r²SCAN+U run on double perovskite Ba₂MgMoO₆, temperature: 300 finished: lattice thermal conductivity in its best direction at 300 K by the Boltzmann equation in r2SCAN+U = 7.10 W/(m K), mean lattice thermal conductivity with one isotope of each element at 300 K by the Boltzmann equation in r2SCAN+U = 7.17 W/(m K), share of the heat-carrying phonons' scattering that is by four-phonon collisions at 300 K by the Boltzmann equation in r2SCAN+U = 6 %, free path beyond which half of the heat is carried at 300 K by the Boltzmann equation in r2SCAN+U = 46.9 nm
r²SCAN+U run on La2CoAlO6 (R-3), temperature: 300 finished: lattice thermal conductivity in its best direction at 300 K by the Boltzmann equation in r2SCAN+U = 6.49 W/(m K), mean lattice thermal conductivity with one isotope of each element at 300 K by the Boltzmann equation in r2SCAN+U = 5.40 W/(m K), share of the heat-carrying phonons' scattering that is by four-phonon collisions at 300 K by the Boltzmann equation in r2SCAN+U = 12 %, free path beyond which half of the heat is carried at 300 K by the Boltzmann equation in r2SCAN+U = 3.7 nm
r²SCAN+U run on InAlMoO₆ (P321), temperature: 300 finished: lattice thermal conductivity in its best direction at 300 K by the Boltzmann equation in r2SCAN+U = 4.65 W/(m K), mean lattice thermal conductivity with one isotope of each element at 300 K by the Boltzmann equation in r2SCAN+U = 4.42 W/(m K), share of the heat-carrying phonons' scattering that is by four-phonon collisions at 300 K by the Boltzmann equation in r2SCAN+U = 4 %, free path beyond which half of the heat is carried at 300 K by the Boltzmann equation in r2SCAN+U = 59.5 nm
r²SCAN+U run on RbBaCoF₆ (F4̄3m), temperature: 300 finished: lattice thermal conductivity in its best direction at 300 K by the Boltzmann equation in r2SCAN+U = 1.82 W/(m K), mean lattice thermal conductivity with one isotope of each element at 300 K by the Boltzmann equation in r2SCAN+U = 1.82 W/(m K), mean width of the phonons, as a share of their frequency, in r2SCAN+U at 300 K = 3.4 %, share of the lattice thermal conductivity that is tunnelling between modes in r2SCAN+U at 300 K = 11 %, share of the heat-carrying phonons' scattering that is by four-phonon collisions at 300 K by the Boltzmann equation in r2SCAN+U = 26 %, free path beyond which half of the heat is carried at 300 K by the Boltzmann equation in r2SCAN+U = 11.0 nm
r²SCAN+U run on Ca₂MgMoO₆ (P2₁/c), temperature: 300 finished: lattice thermal conductivity in its best direction at 300 K by the Boltzmann equation in r2SCAN+U = 5.23 W/(m K), mean lattice thermal conductivity with one isotope of each element at 300 K by the Boltzmann equation in r2SCAN+U = 4.85 W/(m K), share of the heat-carrying phonons' scattering that is by four-phonon collisions at 300 K by the Boltzmann equation in r2SCAN+U = 7 %, free path beyond which half of the heat is carried at 300 K by the Boltzmann equation in r2SCAN+U = 31.0 nm